Simulation summary

Formula & Symmetry & System & Functional & WF [eV] \\
\hline
Ag₂Zn₈Ga & C2/m, #12 & (100) facet, 20.1 Å thick & GGA-PBEsol & 4.31 \\
Nb₄W₃ & R-3m, #166 & (0001) facet, 13.0 Å thick & GGA-PBEsol & 4.25 \\
BaLa₂Se₃ & P-3m1, #164 & (10-10) facet, 15.0 Å thick & HSE & 3.35 \\
Mg₃Ir₂Ag & - & thin film exposing the (110) face, ~11 Å thick, indexed on the ordered crystal's axes, outermost Ag replaced by Cu & HISS & 4.28 \\
TaIr5 & Cmmm & (100) surface, 3.9 Å film & r²SCAN & 5.07 \\
Ta₂Ru₃ & I4/mmm, #139 & (110) facet, 6.7 Å thick & DFT-LDA & 4.68 \\
Sc₄Ag₂ZnGa & R-3m, #166 & (11-20) facet, 9.5 Å thick & r²SCAN+SOC & 3.82 \\
Sc2Te & C2/m & (100) surface, 22.5 Å film & GGA-PBEsol & 3.61 \\
NiAs-type NiPo & - & (10-10) facet, 3.6 Å thick & HSE12s & 4.43 \\
TaAu & P4/mmm & (110) surface, 12.2 Å film & r²SCAN & 4.37 \\
TaRhNiCu & I-4m2 & (100) surface, 7.6 Å film & DFT-LDA & 4.90 \\
Mg2YNi & Cmcm & (110) surface, 11.1 Å film & r²SCAN & 3.53 \\
Pd₄Ni & - & thin film exposing the (001) face, roughly 9 Å in thickness, a {100} face of the cubic parent, outermost palladium substituted with gold & DFT-LDA & 5.64 \\
CaScNi₂Al₄ & Amm2, #38 & (010) facet, 8.0 Å thick & HISS & 4.04 \\
Rh₂In₉ & P2₁/c, #14 & (001) facet, 4.8 Å thick & r²SCAN & 4.10 \\
Nb₃WMo₂ & - & thin film exposing the (010) face, thickness ≈ 8 Å, indexed as {100} in the underlying tetragonal cell, Cu substituted for the outermost Mo & r²SCAN & 3.71 \\